Computed values

1. LaFAt2 (No. 160): TM calculated energy gap 2.17 eV
2. zirconium disulphide, Se at the S position in a sheet, 5.56% Se doping: MS0 (remark: doubtful: the result may have an error that comes from the set-up or the analysis) calculated width of the largest electronic gap close to E_F 1.658 eV, calculated electronic gap between occupied and empty levels 1.658 eV
3. scandium oxyiodide (No. 12), 2D form, 2 monolayers: rVV10 hole effective mass m_h* harmonically averaged over directions 0.488 m₀
4. (11-20) Mo2CoNiSi2 surface (No. 160), 5.8-Å-thick slab: PET-OMat-S (machine-learned potential) specific surface energy 1.78 J m⁻²
5. Y3Ni2CuAl3, (10-10)-oriented film, ~12 Å thick, indexed on the ordered crystal's axes, outermost Y replaced by Sc: HSE12 WF 3.26 eV
6. (0 1 0) La2PtSi2 surface (No. 12), 6.4-Å-thick slab: hybrid DFT (HSE06) WF 3.40 eV
7. (1 1 0) Mg2TaN3 surface (No. 15), 14.9-Å-thick slab: BLYP calculated direct band gap 2.010 eV
8. BaSc2Se4O12 (No. 2): hybrid DFT (HSE06) calculated width of the largest electronic gap close to E_F 5.639 eV, calculated electronic gap between occupied and empty levels 5.639 eV
9. Zr2SeS (Pc): DFT (PBEsol) (remark: doubtful) optical constant n at 193 nm 2.421, extinction coefficient κ (λ = 193 nm) 2.346
10. NbRhAu (No. 107): PET-MAD-S 1.6 (machine-learned potential) formation energy per atom -0.37 eV per atom
11. Rh3Sn4 (No. 166): DFT (PBEsol) lowest zone-center optical phonon frequency (negative if imaginary) 85.56 cm-1
12. (10-10) Mg3Y3AuCu2 surface (No. 189), 19.2-Å-thick slab: HSE12 calculated energy gap 0.00 eV
13. NiAu2Zn (P4mm), (110) surface, 6.0 Å film: PET-OMat-S (machine-learned potential) specific surface energy 1.03 J m⁻²
14. Mg3Sc4Se8 (C2/m): DFT (LDA) average DOS within approximately ±0.4 eV of the Fermi level 0.330 states/eV per atom
15. MnCo5Ga2 (I4/mmm), (100) surface, 4.0 Å film: DFT (r2SCAN) average DOS within approximately ±0.2 eV of the Fermi level 0.694 states/eV per atom, spin polarization P close to the Fermi level -37.42 %, largest local magnetic moment (spin contribution) 3.991 μB
16. (1 1 0) Y4Ag3Zn surface (No. 123), 7.5-Å-thick slab: HISS WF 3.37 eV